unpassivated a-Al2O3 slab without adsorbates, reaction HfCl4 → HfCl3* + Cl*, simulation cell cross-section 1.11 nm²; rev-vdW-DF2//r²SCAN+rVV10 (remark: r2SCAN+rVV10 missed its lab check on barriers; one patch of a glass that a learned potential made); transition-state energy relative to the adsorbed state: 0.45 eV; E_TS − E(separated reactants): -2.27 eV
Cl-terminated Si(111), reaction SiH3(g) + Cl* → SiH3Cl(g) (abstraction by a radical) at a surface Si atom, slab area 1.15 nm² per cell; rev-vdW-DF2//r²SCAN+rVV10 (remark: r2SCAN+rVV10 missed its lab check on barriers; a barrierless path may exist); barrier height ΔE‡ referenced to the adsorbed reactant state: 0.02 eV; relative energy of the TS (separated reactants = 0): -0.14 eV; reverse activation energy relative to the adsorbed products: 0.68 eV; overall E_a (max. rise from any state to a later state, incl. desorption): 0.33 eV
NH2/NH-terminated amorphous Si3N4 (4.3 NH2/nm², 4.3 NH/nm²), reaction ethanedithiol → C2H5S2* + H* (by S-H scission, opening one of the surface's Si-N bonds; ethanedithiol = 1,2-ethanedithiol), simulation cell cross-section 1.16 nm²; optB88-vdW//r²SCAN+rVV10 (remark: r2SCAN+rVV10 missed its lab check on barriers; a lower path may exist; its edge-sharing tetrahedra may be unusually reactive; one patch of a glass that a learned potential made; the slab has a lower form); transition-state energy relative to the adsorbed state: 0.60 eV; E_TS − E(separated reactants): -0.29 eV
hydrogen-free silicon oxycarbide glass with 9 atomic percent carbon (simulated as Si42C10O64), reaction Si-O + H2O → Si-OH + H-O of one molecule with one Si-O bond, for one representative 1.63 Å Si–O bond, attacked Si coordinated by 3 O and 1 C, leaving O by 2 Si, Si–O–Si angle 139°; PBE0-D3(BJ) on r²SCAN+rVV10 geometries (remark: barely checked against measurements; the glass is a bond-switching model; other bonds change too; probably about 0.2 eV too low, to judge by coupled cluster on molecules; the highest of 3 saddles; includes the molecule's move from another atom, where it may react more easily); barrier to reaction from the molecule's energetically most favourable state beside the bond: 1.51 eV
α-cristobalite SiO2(101) with 4.9 F per nm², etch step (*O)3SiF + HF(g) → (*O)2SiF2 + *OH (HF breaking the Si-O back bond), 1.63 nm² cell; RPBE//r²SCAN+rVV10 (remark: r2SCAN+rVV10 missed its lab check on barriers); ΔE‡ relative to the adsorbed reactants: 1.19 eV; relative TS energy (separated reactants = 0): 1.28 eV; activation energy of the reverse reaction: 0.62 eV; overall activation barrier ΔE‡ (largest uphill difference between any state and a subsequent one): 1.28 eV
otherwise H-covered Si(001)-2×1, reaction Si2H6(g) → SiH3* + SiH3* (dissociative adsorption) at neighbouring atoms of two dimers in one row (bare Ge and bare Ge), 2.36 nm² cell; rev-vdW-DF2//r²SCAN+rVV10 (remark: r2SCAN+rVV10 missed its lab check on barriers); forward reaction barrier from the adsorbed state: 0.24 eV; saddle-point energy relative to the separated reactants: -0.22 eV; reverse reaction barrier: 2.08 eV; E_a,overall (largest energy increase from any state to a later one): 0.24 eV
(101)-oriented anatase TiO2 with a clean surface, reaction MoO2Cl* → MoO2* + Cl* (further dissociation; following MoO2Cl2 → MoO2Cl* + Cl*; the grafted Mo is bonded to two O of the surface), periodic surface cell, 1.16 nm²; ωB97M-V//r²SCAN+rVV10 (remark: not checked against measurements); E_a: 0.99 eV; reverse reaction barrier: 0.95 eV
clean TiN(100), reaction SiMe(NMe2)3 → SiMe(NMe2)2* + NMe2* (SiMe(NMe2)3 = tris(dimethylamino)(methyl)silane), simulation cell cross-section 1.16 nm²; RPBE//r²SCAN+rVV10 (remark: r2SCAN+rVV10 missed its lab check on barriers); transition-state energy relative to the adsorbed state: 1.07 eV; E_TS − E(separated reactants): 2.36 eV
H-terminated Ge(100)-(2×1) (one H per dimer atom), etch step (*Ge)2GeF2 + H2O(g) → (*Ge)GeF2(OH) + *GeH (H2O breaking the Ge-Ge back bond; once the site has reacted with 1 HF), supercell cross-section 1.28 nm²; r²SCAN+rVV10 (remark: this method missed its lab check on barriers); ΔE‡ relative to the adsorbed reactants: 1.59 eV; relative TS energy (separated reactants = 0): 1.21 eV; activation energy of the reverse reaction: 1.01 eV; overall activation barrier ΔE‡ (largest uphill difference between any state and a subsequent one): 1.59 eV
W(110) with 3.5×10¹⁴ cm⁻² Cl adsorbed on the terrace, etch step *WCl3 + *Cl → WCl4(g) (the W is an adatom, and takes Cl from the terrace), 1.13 nm^2 surface supercell; RPBE//r²SCAN+rVV10 (remark: not checked against measurements; a higher saddle may lie on the way); E_a: 0.67 eV
hydroxylated wurtzite ZnO(0001), OH_br density = 5.6 nm⁻² (br = bridging), reaction O-H* + WF6 → O-WF5* + HF (first ligand exchange), periodic surface cell, 1.08 nm²; RPBE//r²SCAN+rVV10 (remark: r2SCAN+rVV10 missed its lab check on barriers; a higher saddle may lie on the way; a more strongly bound state lies off this path; other bonds change too; the polar slab has an unscreened field); forward reaction barrier from the adsorbed state: 1.73 eV
clean Mo(110), reaction Mo(PhEt)2 → C16H19Mo* + H* (by C-H scission; Mo(PhEt)2 = bis(ethylbenzene)molybdenum) at a full inhibitor layer of acetic acid (bound by AcOH → C2H3O* + O* + ½ H2; 3.9 per nm²), simulation cell cross-section 1.54 nm²; optB88-vdW//r²SCAN+rVV10 (remark: not checked against measurements; its electronic state is in doubt); transition-state energy relative to the adsorbed state: 2.85 eV